First-principles data

MnCoSi2 in No. 4, (010) surface plane, ISPIN = 1 by PBEsol => E_surf 2.49 J/m2
thortveitite (Sc2Si2O7) in No. 12, (20-1) surface plane by r2SCAN => E_surf 1.23 J/m2
Na2NiSe2 in No. 36, (021) surface plane, ISPIN = 1 by r2SCAN => E_surf 0.42 J/m2
MgNb2B6 in P6/mmm, (0001) surface by r2SCAN => E_surf 1.68 J/m2
V2CAs in P63/mmc, (0001) surface by r2SCAN => E_surf 1.52 J/m2
Sm4AlSe2 in No. 63, (011) surface plane by r²SCAN+rVV10 => E_surf 0.98 J/m2
Mn4Co3 in No. 148, (21-31) surface plane by r2SCAN => E_surf 2.21 J/m2
Ca2Cu2Si in No. 15, (010) surface plane by r2SCAN => E_surf 0.91 J/m2
Y5Au2 in No. 15, (201) surface plane by r2SCAN => E_surf 1.21 J/m2
Sn5S6 in No. 2, (100) surface plane by r2SCAN => E_surf 0.08 J/m2
kagome Fe3Sn2, (0001) surface plane by r2SCAN => E_surf 0.94 J/m2
TmMn6InSn5 in No. 187, (10-13) surface plane by r2SCAN => E_surf 1.05 J/m2